DFT results

According to r²SCAN, an As-on-O substitution (AsO) in monoclinic Ga<sub>2</sub>O<sub>3</sub> (at the O site with 3 Ga neighbors (average distance 1.91 Å), spin moment 1 μB in the +2 charge state and 0 μB in the +1 charge state, with the +1 charge state in a metastable structure) (remark: one charge is never the lowest (negative U); the host also self-traps holes; such barriers missed their lab check, and real ones can be far lower) has a height of the crossing point above the initial-state minimum in the configuration coordinate diagram, hole capture at q = +1 of 0.05 eV and a Marcus hole-capture barrier, q = +1 of 0.04 eV. According to binary-encounter-Bethe (BEB) theory on Hartree-Fock orbitals with an ωB97M-V threshold, gaseous Mo(iPr)F5 (name: pentafluoro(isopropyl)molybdenum) (remark: not checked against measurements; Hartree-Fock's electronic state may differ from DFT's) has a total electron-impact ionization cross section at 12 eV of 0.111 Å², a total electron-impact ionization cross section at 15 eV of 0.388 Å², a total electron-impact ionization cross section at 20 eV of 2.12 Å², a total electron-impact ionization cross section at 30 eV of 6.93 Å², a total electron-impact ionization cross section at 50 eV of 12.1 Å² and a total electron-impact ionization cross section at 70 eV of 14.1 Å². At the rev-vdW-DF2 level, atomic phosphorus on the Si-terminated (011) face of IrSi (axes b < a < c) (1.57 nm² surface supercell) (remark: not checked against measurements; the surface itself rearranges) shows an E<sub>form</sub> per adsorbate (mean, 16.5 nm⁻², reference states PH<sub>3</sub>(g), H<sub>2</sub>(g)) of -0.53 eV. According to r²SCAN, a Zn-on-Be substitution (ZnBe) in bromellite (BeO) (uncharged) has a minimum principal value of the onsite force-constant tensor Φ<sub>ii</sub> of the zinc atom of 19.6 eV/Å², an on-site force constant of Zn along the intermediate principal axis of 20.2 eV/Å² and an on-site IFC of Zn (stiffest axis) of 20.2 eV/Å². At the r2SCAN+rVV10 level, an O atom (in ClMoO2; bonded to Mo, and to Hf of the surface; O-Mo 1.72 Å, O-surface Hf 2.29 Å) of the adsorbed product of the step MoO2Cl2 → MoO2Cl* + Cl* on bare monoclinic HfO2(-111) (coverage 0.76 per nm²) (remark: the product may have lower forms) shows a perpendicular height above the outermost heavy atom of the adsorbate-free substrate of 1.0 Å. At the rev-vdW-DF2 level, the reaction Cu(hfac)2* → Cu(CF3C(O)CC(CF3)O)(hfac)* + H* on Al-terminated θ-CuAl2(001) precovered with 1.1 hfac per nm² (1.83 nm² cell, hfac: hexafluoroacetylacetonate) (remark: this method missed its lab check on clean surfaces' barriers; the surface itself rearranges; the layer rearranges into a higher form than its reference, and a lower one may exist) shows a transition-state energy relative to the adsorbed reactant of 2.59 eV, an apparent activation barrier, referenced to the gas-phase reactant of -3.07 eV and a difference in gas-referenced transition-state energy between the covered and clean surfaces (covered − clean) of 0.84 eV. According to r²SCAN, Ru substituting for Ir at the (110) antiphase boundary in Ir-Al compound IrAl in Pm-3m, No. 221 (1/2[1-11] shift, after a sideways translation away from the ideal geometry) (remark: not checked against measurements) has a segregation energy at the site closest to the fault plane (negative = bound) of 0.830 eV and an E<sub>seg</sub> at the most stable site near the fault, negative for binding of 0.248 eV. At the r2SCAN-D4/SMD//B3LYP-D4 level, the aqueous cleavage of the Sn-O bond of Sn(OH)3-OSn(OH)3 (a cluster model of SnO2) by F⁻ (6 further explicit waters, etchant at 1 mol/L, a path on which the metal first binds the new group) (remark: this method missed its lab check; the change with temperature is unreliable; rough, as its top isn't a saddle; a lower path may exist; the metal has fewer neighbors than in many solids, so may react far more easily than its film; the metal may hold too few waters; ωB97M-V's barriers on metals are below measured ones; forms with a further bridge, which can be much lower, were left out) shows a lg(k/s⁻¹) per bond from Eyring theory at 80 °C and c(etchant) = 1 mol/L of 0.2. At the RPBE//rev-vdW-DF2 level, SiHI<sub>2</sub>* → SiHI* + I* on the Si-terminated tetragonal WSi<sub>2</sub>(112) surface (remark: the path may rise further; only an estimate, as no saddle converged) shows a transition-state energy relative to the adsorbed reactant of 0.63 eV. According to PBE0-D3(BJ)/SMD//B3LYP-D4 with 12 explicit outer waters, the association of [Cu(NH<sub>3</sub>)<sub>5</sub>]²⁺ and NH<sub>3</sub> yielding [Cu(NH<sub>3</sub>)<sub>6</sub>]²⁺ in aqueous medium (remark: the same calculation in ωB97M-V/SMD missed its lab check; the method's mean absolute error on like measurements is 2.2 log units) has a log₁₀ K<sub>bind</sub> (25 °C) of -3.2. At the r2SCAN with HSE06 band edges level, a Co-on-B substitution (CoB) in c-BP (remark: unreliable, as a larger cell changes the relaxation energy greatly; this method missed its lab check on levels) shows a mean energy of the phonons coupled to electron capture by a center of charge +1 of 44 meV. According to transition-state theory on optB88-vdW//r2SCAN+rVV10, the reaction [C4H9S]* + HfCl4 → Cl* + [C4H9S]HfCl3 at a full inhibitor layer of butanethiol (bound by BuSH + OH* → C4H9S* + H2O; 3.1 per nm²) on OH-terminated amorphous Ta<sub>2</sub>O<sub>5</sub> (4.7 OH nm⁻²) (surface cell area 1.27 nm², p = 10 Pa) (remark: not checked against measurements; a lower path may exist; from a constrained structure, not a true saddle; one patch of a glass that a learned potential made; the products lie above the transition state; the slab has a lower form; the top may be a constrained point on the way into the layer; with estimated vibrations) has a log10[k(250 °C)/s⁻¹] for the adsorbed precursor state reacting of 3.3.